Q³ α-cristobalite SiO2(101) surface (4.9 SiOH nm⁻²), band of the twist of CH2 bonded to two C (mixed with the wag of CH2 bonded to C and Si; one mode per cell) at the reacting site after the step O-H* + Si(nPr)(OMe)3 → O-Si(nPr)(OMe)2* + MeOH, in-plane cell area of 1.6 nm² by GGA-PBEsol (remark: not checked against measurements; the product may have lower forms) -> infrared intensity (per cell, field normal to the surface) 1.6 km/mol
low-density non-crystalline InGaZnO4 (mass density 5.24 g/cm³), O atom (neighbours Ga at 1.85 Å (which has 4 O), In at 2.06 Å (4 O), In at 2.10 Å (4 O); 2.82 Å from the defect) at an O vacancy holding one H (charge -1; as H on metal; the missing O was bonded to 1 In and 2 Zn; nearest metals In at 1.7 Å, Zn at 1.8 Å, Zn at 1.9 Å, Zn at 2.5 Å and Zn at 3.2 Å) by r2SCAN ΔSCF (remark: not checked against measurements; a learned potential made the glass; metals trap two of the electrons, and in HSE06 such forms are almost never as stable as charge +1; without the cell's charged background, about 0.2 eV higher per unit of positive charge) -> core-level O 1s binding-energy shift (relative to its element's mean in the defect-free film) 0.29 eV
gaseous MnMe(CO)3, name: tricarbonyl(methyl)manganese by binary-encounter-Bethe (BEB) theory on Hartree-Fock orbitals with an ωB97M-V threshold (remark: not checked against measurements; Hartree-Fock's electronic state may differ from DFT's; a ground state's spin is unsure) -> total electron-impact ionization cross section at 70 eV 13.4 Å², total electron-impact ionization cross section at 100 eV 13.8 Å², total electron-impact ionization cross section at 200 eV 12.0 Å², total electron-impact ionization cross section at 500 eV 7.58 Å², total electron-impact ionization cross section at 1000 eV 4.75 Å²
reaction Mo(N(CH3)2)3(NH2)* → Mo(N(CH3)2)3(NH)* + H* on Mo/N-terminated β-Mo2N(001) by r2SCAN+rVV10//rev-vdW-DF2 (remark: this method puts whole depositions too far uphill) -> reaction energy (each species adsorbed separately) -0.43 eV
substitutional As on the N site at the 180° domain wall lying in the (21-30) plane of wurtzite AlN, an IDB* broken by a kink at every 2.5 cells, which steps forward by shifting these kinks along, carrying one defect of charge 0 on every 82 Å² of wall by PBEsol on r2SCAN+rVV10 geometries (remark: not checked against measurements; a deeper place may be missing) -> binding energy to the wall (positive if they attract) 0.060 eV
V_O at the 180° (010) domain wall in orthorhombic Pca2_1 HfO2, with the tetragonal pattern reversed and the polar layers in register, which is locally Pbca, charge +2, defect at (0.25, 0.25, 0.25) of the non-polar parent's cell, 4-fold O site, one defect per 53 Å² of wall, wall moving with oxygen staying in its cation tetrahedron by HSE06 on r2SCAN+rVV10 geometries (remark: not checked against measurements) -> barrier for the same area of wall without the defect 1.934 eV
alpha-germanium selenide, point defect Ti_i by DD-RSH-CAM (remark: this charge state isn't settled) -> distance from the Ti atom to its nearest neighbour, Se (charge +3) 2.53 Å, distance from the Ti atom to its nearest neighbour, Se (charge +2) 2.48 Å, distance from the Ti atom to its nearest neighbour, Se (charge 0) 2.61 Å
O-vacancy defect near the interface of an amorphous ZrO2 film on amorphous SiO2, 3.1 Å deep in a-SiO2 from interface 1, bonded to 2 Si, for EF at the valence band edge of a-ZrO2 and O2 molecules as the reservoir by HISS (remark: one site in one model; not checked against measurements) -> formation energy (charge +2) -0.47 eV, formation energy (charge +1) 3.56 eV, formation energy (charge 0) 6.46 eV
otherwise H-covered 4H-SiC(000-1), reaction C3H8(g) → CH(CH3)2* + H* (dissociative adsorption) at two neighbouring top atoms (bare C and bare C), 0.98 nm² cell by transition-state theory on rev-vdW-DF2//r2SCAN+rVV10 (remark: r2SCAN+rVV10 missed its lab check on barriers; a lower path may exist; a spin crossing wasn't calculated) -> log10 of the rate of crossing the barrier in s⁻¹ (from the gas at 1 Torr, per free site, 1100 °C) 2.6, log10 of the rate of crossing the barrier in s⁻¹ (from the gas at 1 Torr, per free site, 1350 °C) 2.7, log10 of the rate of crossing the barrier in s⁻¹ (from the gas at 1 Torr, per free site, 1600 °C) 2.8
amorphous Ga-Zn oxide (Ga:Zn = 2:1), O atom (bonded to 2 Ga and 1 Zn; 2.42 Å from the defect) at an O vacancy holding one H (charge -1; as H on metal; the missing O was bonded to 2 Ga and 1 Zn; nearest metals Ga at 1.4 Å, Zn at 1.5 Å, Ga at 2.1 Å, Zn at 3.1 Å and Ga at 3.3 Å) by r²SCAN (remark: such values missed their lab check; a learned potential made the glass; metals trap two of the electrons, and in HSE06 such forms are almost never as stable as charge +1) -> quadrupole coupling C_Q of ¹⁷O 5.07 MHz, field-gradient asymmetry η 0.36
the reaction WHO2Cl* + H* → WO2Cl* + H2* on W(110) by rev-vdW-DF2 (remark: this method missed its lab check; probably too high; only an estimate, as no saddle converged) -> activation barrier from the separately adsorbed reactants 1.61 eV
InAg2Mg in Fm-3m by RPBE (remark: the lattice has imaginary phonons at 295 K in one or more functionals) -> lattice constant a 6.8604 Å
Cu2SrSi2 in I4/mmm, r2SCAN lattice parameters and atomic positions by r2SCAN + Boltzmann transport with a constant mean free path (remark: this method missed its lab check; the bands' parts of the mean Hall coefficient nearly cancel, so unequal scattering could change even its sign) -> ordinary weak-field Hall coefficient at 295 K (negative if electron-like) (field along a) 0.586 ×10⁻¹⁰ m³/C, ordinary weak-field Hall coefficient at 295 K (negative if electron-like) (field along c) -0.163 ×10⁻¹⁰ m³/C, ordinary weak-field Hall coefficient at 295 K (negative if electron-like) (averaged over directions) 0.336 ×10⁻¹⁰ m³/C
amorphous In-Ga-Zn-O (In:Ga:Zn = 1:1:2), Zn atom (neighbours O at 1.93, 1.94 and 1.99 Å; H at 1.72 and 1.90 Å; nearest metal Ga at 2.91 Å; 1.72 Å from the defect) at an O vacancy holding two H (charge 0; as two H on metals; the missing O was bonded to 2 In and 2 Zn; nearest metals Zn at 1.8 Å, In at 2.2 Å, In at 2.4 Å, Zn at 3.0 Å and Ga at 3.4 Å) by HSE06 on r2SCAN geometries (remark: such values missed their lab check; a learned potential made the glass) -> quadrupole coupling C_Q of ⁶⁷Zn 15.2 MHz, field-gradient asymmetry η 0.49
molybdenum in Im-3m, [0-11] step (for a miscut toward (100)) on the (211) surface, obtained from the unreconstructed stepped (833) surface with single-layer steps and 9.9 Å terraces by r2SCAN+rVV10 on rescaled PBEsol geometries (remark: such dipoles came out smaller than the few measured ones) -> step dipole moment per period (positive if it lowers the work function) 0.169 D
a-Si3N4 slab terminated by NH2 (4.3 nm⁻²) and NH (4.3 nm⁻²), reaction Mo(MeCp)(CO)2(NO) → Mo(MeCp)(CO)(NO)* + CO (Mo(MeCp)(CO)2(NO) = dicarbonyl(methylcyclopentadienyl)(nitrosyl)molybdenum) at a full inhibitor layer of acetic acid (bound by AcOH + NH2* → C2H3O2* + NH3; 4.3 per nm²), less one molecule per cell,, A = 1.16 nm² per cell by ωB97M-V//r2SCAN+rVV10 (remark: not checked against measurements; its edge-sharing tetrahedra may be unusually reactive; one patch of a glass that a learned potential made; the slab has a lower form) -> transition-state energy (relative to the separated reactants) 0.75 eV, activation barrier (from the adsorbed state) 1.73 eV, shift of the transition-state energy by the inhibitor (inhibited less uninhibited surface, each at its best site) 0.56 eV, reaction energy (from the separated reactants to the adsorbed products) 0.01 eV, reaction energy (from the separated reactants to the separated products) 0.18 eV
clean Si(001)-2×1, strained by +3.0% in its plane, reaction Si2H6(g) → SiH3* + SiH3* (dissociative adsorption; the two halves go to facing atoms of two dimer rows) at whichever two nearby dimer atoms give the lowest path (bare Si and bare Si), 2.51 nm² cell by r2SCAN+rVV10 (remark: a bare dimer is flat rather than buckled in some state; on this stretched face a flat dimer may be lower) -> zero-point correction to the activation barrier (from the adsorbed state) -0.02 eV, zero-point correction to the transition-state energy (relative to the separated reactants) 0.00 eV, zero-point correction to the adsorption energy before reaction 0.02 eV, zero-point correction to the reaction energy (from the separated reactants to the product) 0.05 eV
the reaction Al(C2H5)(Cp)* → Al(Cp)* + C2H5* on Al-terminated θ-CuAl2(001) by harmonic transition-state theory on rev-vdW-DF2 (remark: this method missed its lab check on barriers; the path may not begin at the reactant's pose) -> log10 of the backward rate constant in s⁻¹ (300 °C, per site at unit coverages) 7.2
stack of two antiparallel ZrSe2 monolayers slipping from the AbC AcB to the AbC BaC stacking sequence, stacking listed bottom to top, anions in uppercase by rev-vdW-DF2 (remark: the same calculation in r2SCAN+rVV10 missed its lab check; sensitive to the choice of valence shells) -> width of a shear domain wall (Frenkel-Kontorova model) 4.35 nm
C in Fd-3m, Al on C's site next to N on C's site, charge 0, atom: C with 3 C at 1.50 to 1.51 Å and 1 Al at 1.76 Å, 1.8 Å from the defect by HSE06 ΔSCF on r2SCAN geometries (remark: such values missed their lab check) -> core-level C 1s binding-energy shift (relative to the perfect crystal) -2.28 eV
F on O's site in a stack of amorphous HfO2 between TiN(001) electrodes, 8.5 Å from the electrode's outer plane at interface 1, in the amorphous HfO2, at a site bonded to 3 Hf, 8.6×10¹³ per cm² by LAK (remark: one site in one model) -> charge state at the electrode's Fermi level 1 e, number of Bader electrons that the electrode gains from the defect 0.43, Bader charge of the F atom -0.83 e
otherwise H-passivated Si(001)-2×1 surface, reaction NH3(g) → NH2* + H* (dissociative adsorption; NH2 goes to the Si atom and H to the Ge atom) at the two atoms of one dimer (bare Si and bare Ge), A = 2.36 nm² per surface cell by transition-state theory on rev-vdW-DF2//r2SCAN+rVV10 (remark: r2SCAN+rVV10 missed its lab check on barriers) -> log10 of the rate constant of crossing the barrier in s⁻¹ (from the adsorbed state, 1000 °C) 9.6
alpha-gallium nitride, Va_N–Mg_Ga complex, charge +1, spin 1/2, about Cs symmetry, nucleus: Ga with 3 N at 1.89 to 1.90 Å, with the most spin, mean of 2 alike by DD-PBE0 on HSE06 geometries (remark: this charge is never the stable one; the isotropic part lacks core polarization) -> isotropic ⁶⁹Ga hyperfine coupling a 93.8 MHz, axial ⁶⁹Ga hyperfine coupling b (A∥ = a + 2b) 31.9 MHz
amorphous In-Ga-Zn oxide (In:Ga:Zn = 1:3:6), Zn atom (bonded to 4 O; 3.68 Å from the defect) at an O vacancy (charge +2; the missing O was bonded to 1 Ga and 3 Zn; nearest metals Zn at 2.1 Å, Ga at 2.3 Å, Zn at 2.5 Å, Zn at 2.6 Å and Zn at 3.1 Å) by HSE06 on r2SCAN geometries (remark: such values missed their lab check; a learned potential made the glass; includes a lasting rearrangement of the glass) -> quadrupole coupling C_Q of ⁶⁷Zn 37.1 MHz